InGaSSe2 in Cc, -1.5% biaxial strain in the (010) plane, other dimensions held / vdW-DF / energy difference ΔE with respect to the unstrained lattice: 2.622 meV/atom / avg. in-plane stress (+ = tension): -0.994 GPa
CsLaTe₂ in R3m, #160, uniaxial [112̄0] strain of +2.4%, laterally clamped / MACE-MPA-0+D3(BJ) (machine-learned potential) / energy difference ΔE with respect to the unstrained lattice: 3.521 meV/atom / σ (uniaxial, tension positive): 1.099 GPa
Zr₂CO in R3̄m, #166, under uniaxial strain of +0.5% in the [0001] direction / SevenNet-0 (machine-learned potential) / energy difference ΔE with respect to the unstrained lattice: 0.182 meV/atom / σ (uniaxial, tension positive): 0.936 GPa
CsSrCO3F in P-6m2, +1.5% biaxial strain in the (11-20) plane, other dimensions held / r2SCAN+D3(BJ)-ATM / energy difference ΔE with respect to the unstrained lattice: 2.730 meV/atom / avg. in-plane stress (+ = tension): 1.602 GPa
Ge₅SnS₅Te in P3m1, #156, biaxial ε∥ = -1.2%, (0001) plane / rVV10 / energy difference ΔE with respect to the unstrained lattice: 1.016 meV/atom / avg. in-plane stress (+ = tension): -0.563 GPa
BeZn₃S₂Se₂ in Cmm2, #35, biaxial ε∥ = -0.5%, (001) plane / PBEsol / energy difference ΔE with respect to the unstrained lattice: 0.306 meV/atom / avg. in-plane stress (+ = tension): -0.509 GPa
BaSrCa₂P₂O in I4mm, #107, under uniaxial strain of -1% in the [001] direction / r2SCAN / energy difference ΔE with respect to the unstrained lattice: 0.685 meV/atom / σ (uniaxial, tension positive): -0.906 GPa
SrMg₂H₆ in P3̄1m, #162, -2.25% (112̄0) biaxial strain, out-of-plane dimension fixed / optPBE-vdW / energy difference ΔE with respect to the unstrained lattice: 4.296 meV/atom / avg. in-plane stress (+ = tension): -2.192 GPa